compound; space group; system; theory; remark; result
Ga2O3 in the amorphous state; -; "Ga atom (bonded to 5 O; 2.67 Å from the defect) at interstitial H (charge +1; as a hydroxyl; nearest metals Ga at 2.4 Å, Ga at 2.4 Å, Ga at 2.6 Å, Ga at 2.7 Å and Ga at 3.4 Å)"; DFT-r2SCAN; "not checked against measurements; a learned potential made the glass; without the cell's charged background, about 0.2 eV higher per unit of positive charge; with the core hole its sign may differ"; "initial-state Ga 1s core-level shift (CLS) from the mean Ga binding energy in the defect-free film 0.20 eV; defect-induced initial-state shift in the Ga 1s binding energy of the same atom 0.14 eV"
Ia-3 phase of In2O3 with molybdenum incorporated at 1.56% of its indium sites (4.8×10²⁰ dopants per cm³); -; periodic array of neutral dopants, site beside 6 O, at the undoped r2SCAN lattice, site symmetry -3, no spin-orbit coupling; LAK on r²SCAN geometries; "not checked against measurements; another form is close in energy, and other methods may prefer it; dopant states pin the Fermi level, so the carrier count is an estimate"; "mean position of the majority-spin Mo d resonance in the conduction band with respect to the valence band top 2.28 eV; bottom of the Mo d level in the majority-spin channel of the conduction band, relative to the valence band maximum 2.12 eV; E_top(majority-spin Mo d, CB) − E_VBM 2.35 eV; majority-spin CB Mo d level occupation 93 %; molybdenum share of the majority-spin Mo d band in the conduction band 77 %"
the reaction CHCCHCHO* → CHCHCCH* + O* on Rh(100); -; -; optB88-vdW//rev-vdW-DF2; the same calculation in rev-vdW-DF2 missed its lab check; reaction barrier measured from the adsorbed reactant 1.09 eV
amorphous oxide of In and Ga in the atomic ratio 1:5; -; O atom (neighbours Ga at 1.85 Å (which has 4 O), Ga at 1.96 Å (5 O), In at 2.13 Å (5 O)), defect-free, quenched sample 2, 1 eV broadening, energy scale calibrated to ZnO's measured peak; r²SCAN with half a core hole; "not checked against measurements; a learned potential made the glass"; "cross section at the 1st of 4 maxima in the O K-edge NEXAFS spectrum 1.27 Mb; X-ray absorption cross-section σ at the 2nd of 4 O K-edge peaks 0.81 Mb; σ_peak (O K-edge XAS, peak 3 of 4) 0.64 Mb; photoabsorption cross-section σ at O K-edge peak 4 of 4 0.88 Mb"
dissociation of H from adsorbed BH2OC(CH3)(CHC(CH3)(O)), leaving BHOC(CH3)(CHC(CH3)(O))* with H* also adsorbed, at Ir(211); -; -; harmonic transition-state theory on rev-vdW-DF2; "this method missed its lab check on barriers; the path may not begin at the reactant's pose; no saddle, as the path falls straight to the products"; "log10 of the reverse rate constant in s⁻¹ at 300 °C, per site at unit coverages 5.9; log10 of the reaction probability per incident gas molecule at 300 °C 0.0"
H at an interstitial site in amorphous In-Sn oxide (In:Sn = 5:1 at. ratio); -; Fermi level at the conduction band minimum, against ½H2; HISS; "a learned potential made the glass; not checked against measurements; some of its traps are shallow in r2SCAN, and may ionise in a larger cell"; standard deviation of the formation energy over sites, charge state -1 0.62 eV
a single Au adatom on monolayer WS2 under 3% of biaxial tension; -; -; HSE06//r²SCAN+rVV10; the same calculation in r2SCAN+rVV10 missed its lab check on barriers; adatom migration barrier for hopping in the most favorable direction 0.091 eV
Ta2C; P-3m1; Ir at the Ta position; RPBE on r²SCAN geometries; not checked against measurements; solution energy of Ir relative to bulk Ir and bulk Ta 1.81 eV
free-standing (101) slab of monoclinic (P21/c) HfO2 with 8 cation layers; -; with 3 H2O taken up on each face per 41 Å² cell; LDA on r²SCAN+rVV10 geometries; the same calculation in r2SCAN+rVV10 missed its lab check; "specific surface energy (mean of both faces, relative to the crystal and free H2O at 0 K) -0.23 J m⁻²; mean H2O uptake energy per molecule, relative to the adsorbate-free film (negative if downhill) -1.906 eV"
an N vacancy with added 2 H near the interface of Al2O3 on GaN(0001); -; 0.9 Å into the GaN from interface 2, the N face, (000-1), of GaN against Al2O3; TASK; "one site in one model; the passivant doesn't stay bonded at the defect; includes a wider rearrangement of the stack; the defect moves or rebonds away from this site; an unsure charge correction; the same calculation in HSE06 missed its lab check"; (+5/+3) charge transition level above the VBM of GaN 0.06 eV
Si(001)-2×1 with adsorbed H on all spectator sites; -; "band of the antisymmetric Ge-H stretch of GeH3 bonded to Ge (mixed with the antisymmetric Ge-H stretch of GeH3 bonded to Si; 2 modes per cell) at the reacting site after the step Ge2H6(g) → GeH3* + GeH3* (at the two atoms of one dimer (bare Si and bare Ge)), 2.4 nm² cell"; r²SCAN+rVV10; the product may have lower forms; "intensity-weighted band center in the harmonic approximation 2144 1/cm; anharmonic frequency (Morse estimate) 2066 1/cm; vibrational wavenumber in the harmonic approximation with hydrogen exchanged for deuterium 1529 1/cm"
MgO; Fm-3m; pair made of the Mg vacancy and B at the Mg position, charge 0, spin 1/2, about Cs symmetry, nucleus: Mg with 6 O at 2.00 to 2.23 Å, 2.23 Å from the atom with the most spin; DFT-HSE06; "HSE06, which gave the structure, may spread the hole too far; the isotropic part lacks core polarization"; "²⁵Mg isotropic hyperfine coupling constant 5.97 MHz; anisotropic ²⁵Mg hyperfine coupling constant b (A∥ = a + 2b) -0.80 MHz"
Al2O3 layer on the (001) surface of silicon; -; "O atom (bonded to 3 Al at 1.70 to 1.95 Å; 3.8 Å from the defect's centre; 2.8 Å into the amorphous Al2O3 from the interface) at interstitial H (charge -1; 0.9 Å into the Si from the interface) in a stack"; PBEsol ΔSCF on HSE06 geometries; "atoms' shifts narrowly missed their lab check; one small model of the interface"; "O 1s BE shift (reference: mean peak position inside the amorphous Al2O3, defect absent) -0.40 eV; initial-state term of the O 1s XPS chemical shift, measured from the mean peak position within the amorphous Al2O3 layer of the model without the defect -0.54 eV; final-state term in ΔE_B(O 1s), taking the interior mean of the defect-free amorphous Al2O3 as zero 0.14 eV"
α-Al2O3; -; interstitial Ir, charge +3, atom: Al with 6 O at 1.85 to 1.94 Å, 1 Ir at 2.26 Å and 1 Al at 2.29 Å, part of the defect; DFT-r2SCAN; metastable, as the same atoms form a lower defect; "ground-state q_Bader(Al) 2.48 e; Al Bader charge variation ΔQ with respect to the perfect lattice -0.03 e"
zinc-blende ZnS; F-43m; diffusion of the Sn_Zn-V_Zn complex, path: the lowest for long-range travel, charge 0; DFT-HSE06; "a rival form or path lies close; not checked against measurements"; "migration volume (positive if pressure raises the barrier) 4.9 Å3; dE_m/dε for in-plane biaxial strain, (001) plane (ε > 0 in tension, min. over orientations) -47 meV/%; biaxial strain sensitivity of the activation energy for migration, (001) plane, tension positive, signed maximum over orientations 37 meV/%; smallest signed change in migration barrier per unit tensile strain over all orientations, uniaxial stress along [110] -27 meV/%; highest change in migration barrier per unit tensile strain over all orientations, uniaxial stress along [110] 41 meV/%"
reaction HCHO* → HCO* + H* on Al-terminated D023-ZrAl3(110); -; -; harmonic transition-state theory on rev-vdW-DF2; this method missed its lab check on barriers; "log10 of the forward rate coefficient in s⁻¹ at 200 °C 2.9; log10 of the forward rate coefficient in s⁻¹ at 300 °C 4.7; log10 of the forward rate coefficient in s⁻¹ at 400 °C 5.9; log10 of the reverse rate constant in s⁻¹ at 300 °C, per site at unit coverages 7.4; log10 of the reaction probability per incident gas molecule at 300 °C 0.0"
wurtzite GaN; -; Pt at the Ga position, charge +2, spin 1/2, about Cs symmetry, nucleus: Pt with 4 N at 1.96 to 1.98 Å, part of the defect and with the most spin; DD-PBE0 on HSE06 geometries; "transition-metal guests' couplings missed their lab check; the orbital term is left out, and may be large"; anisotropic ¹⁹⁵Pt hyperfine coupling constant b (A∥ = a + 2b) 265 MHz
a-SiO2 carrying 2.1 trimethylsilyloxy groups and 2.1 OH per square nanometre; -; Cl atom (bonded to Si of the surface) of reacted BCl3 (split into CH3BCl2 (with CH3 from the slab, with no bond to the surface) and Cl (on Si)), coverage 0.69 per nm²; PBEsol ΔSCF on r²SCAN+rVV10 geometries; "not checked against measurements; one small patch, and a learned potential made the glass; the surface is metastable, as it has a lower form; other products may be lower"; Cl 2p3/2 XPS chemical shift referenced to the Cl atom bonded to B in the free BCl3 molecule -2.35 eV
Mn at the coincidence interface of Mo(110) with two sheets of graphene; -; one solute atom per 1.12 nm², matched at 16:22 surface cells, rotated by 6.2°, graphene strained by -0.1% and -2.6%; r²SCAN+rVV10; "not checked against measurements; an idealized interface, with no sites tried inside the graphene"; free-surface segregation energy from a substitutional site in bulk Mo (negative if bound) (solute on the graphene fracture surface) 2.77 eV
amorphous oxide of Ga and Zn in the atomic ratio 5:1; -; "O atom (bonded to 3 Ga; 2.82 Å from the defect) at an O vacancy (charge 0; the missing O was bonded to 3 Ga; nearest metals Ga at 1.5 Å, Ga at 1.7 Å, Ga at 2.4 Å, Ga at 3.1 Å and Ga at 3.4 Å)"; HSE06 on r²SCAN geometries; "such values missed their lab check; a learned potential made the glass"; electric quadrupole coupling constant C_Q of the O-17 nucleus 3.60 MHz
bilayer of BiTeI (Te-Bi-I from the bottom) on BiTeI (I-Bi-Te from the bottom) in AcB CaB stacking; -; sites lettered from the bottom, anions in capitals; rev-vdW-DF2; not checked against measurements; "valence band edge referenced to the upper vacuum level -5.705 eV; conduction band minimum relative to the top vacuum level -4.602 eV"
amorphous oxide of Ga and Zn in the atomic ratio 1:2; -; O atom (neighbours Zn at 1.86 Å (which has 3 O), Zn at 1.95 Å (4 O), Zn at 1.96 Å (4 O), Zn at 2.08 Å (4 O)), defect-free, quenched sample 6; DFT-r2SCAN; "not checked against measurements; a learned potential made the glass"; initial-state O 1s core-level shift (CLS) from the mean O binding energy in the defect-free film -0.13 eV
amorphous carbon-doped silicon oxide (SiCOH) with a methyl/Si molar ratio of unity (represented by Si22C22O33H66); -; one Kr atom, at one cell's lowest site, centred 2.84 Å from the nearest atom of the undisturbed glass, closest contact Kr to H 2.95 Å, at rest; r²SCAN+rVV10; the glass is a bond-switching model; "QTAIM charge of Kr 0.00 e; maximum host-atom displacement 0.23 Å; energy cost of deforming the glass 0.01 eV"
I atom adsorbed on the Co/Si-terminated (110) surface of CoSi2; -; -; detailed balance with unit sticking on optB88-vdW//rev-vdW-DF2; the same calculation in rev-vdW-DF2 missed its lab check on binding energies; "log10(k_d/s⁻¹) for desorption at 200 °C -13.2; log10(k_d/s⁻¹) for desorption at 300 °C -8.5; log10(k_d/s⁻¹) for desorption at 400 °C -5.2"
SiHCl3* → SiCl3* + H* on Si-terminated IrSi(011) (b < a < c) with 7.6 Cl nm⁻² preadsorbed; -; 1.57 nm² cell; harmonic transition-state theory on r²SCAN+rVV10//rev-vdW-DF2; "the same calculation in rev-vdW-DF2 missed its lab check on clean surfaces' barriers; the layer rearranges into a higher form than its reference, and a lower one may exist; may be too fast, as any rise to the separated fragments isn't counted"; "log10 of the forward rate coefficient in s⁻¹ at 200 °C 0.1; log10 of the forward rate coefficient in s⁻¹ at 300 °C 2.0; log10 of the forward rate coefficient in s⁻¹ at 400 °C 3.4; log10 of the probability of reaction per impinging gas molecule at 300 °C, provided the layer does not block it -11.5"
hexagonal La2O3; -; vanadium at the La position, charge 0, spin 1, about C3v symmetry, nucleus: La with 7 O at 2.36 to 2.75 Å, 3.93 Å from the atom with the most spin, mean of 6 alike; DD-PBE0 on HSE06 geometries; "hardly checked against measurements for such a metal; the isotropic part lacks core polarization"; "¹³⁹La isotropic hyperfine coupling constant -1.81 MHz; anisotropic ¹³⁹La hyperfine coupling constant b (A∥ = a + 2b) -0.22 MHz"
free-standing (110) slab of monoclinic (P21/c) Hf0.5Zr0.5O2 with 8 cation layers; -; Hf and Zr in alternate planes, with 1 × (O replaced by 2 Cl) on each face per 38 Å² cell; r²SCAN+rVV10; not checked against measurements; "average cation Bader charge in cation layer 1 (counted from the surface with the higher vacuum level) 2.59 e; average cation Bader charge in cation layer 2 (counted from the surface with the higher vacuum level) 2.65 e; average cation Bader charge in cation layer 3 (counted from the surface with the higher vacuum level) 2.66 e; average cation Bader charge in cation layer 4 (counted from the surface with the higher vacuum level) 2.66 e; average cation Bader charge in cation layer 5 (counted from the surface with the higher vacuum level) 2.66 e; average cation Bader charge in cation layer 6 (counted from the surface with the higher vacuum level) 2.66 e"
interstitial H in amorphous In-W-Zn oxide (In:W:Zn = 3:1:2); -; charge -1, with H bonded to In at 1.73 Å, and 2.62 Å from the nearest O; DFT-r2SCAN; "a learned potential made the glass; this method's wavenumbers just missed their lab check"; "largest harmonic wavenumber of the hydrogen vibrations 1757 1/cm; Bader charge of the hydrogen atom -0.34 e"
reaction H2O + Si(OH)3(PH2) → Si(OH)4 + PH3 in aqueous solution; -; undissociated molecules at 1 mol/L in pure water, no explicit solvent; ωB97M-V/C-PCM//B3LYP-D4; checked against only a few measurements; Gibbs free energy of reaction at 25 °C -103.4 kJ/mol
initially bare Ge(100), with buckled dimers (p(2×2)), then modified (added F: 3.1 per nm²); -; recoil ejection of F from the surface, kick along the outward normal to the F atom, which has 1 F-Ge bond to the surface and is outermost, 1.28 nm² cell at 0 K; r²SCAN molecular dynamics; not checked against measurements; "outward E_kin of F after escape (estimate for 5.156 eV recoil) 0.10 eV; outward E_kin of F after escape (estimate for 6.942 eV recoil) 2.03 eV"
homoepitaxial Ru adatom at the A step of Ru(0001) (square microfacet, Si in every third edge site); -; -; transition-state theory on PBEsol; "the same calculation in r2SCAN+rVV10 missed its lab check on barriers; a lower route may have been missed; functionals disagree on its spin; the added element's arrangement is assumed"; "hop frequency per pathway on the terrace at 25 °C 1.7 s⁻¹; hop frequency per pathway on the terrace at 100 °C 500 s⁻¹; hop frequency per pathway on the terrace at 250 °C 330000 s⁻¹; hop frequency per pathway on the terrace at 400 °C 1.2e+07 s⁻¹"
gas-phase dissociation SeH(NHtBu) → Se(NHtBu) + H; -; -; B2GP-PLYP-D3(BJ)//ωB97X-D3(BJ); not checked against measurements; BDE at 0 K 2.62 eV